Calculated properties

Compound, Symmetry, Method, Energy relative to the Pmn21 order [meV/atom]
Zn4SSe3, Pm, DFT-PBEsol, 3.289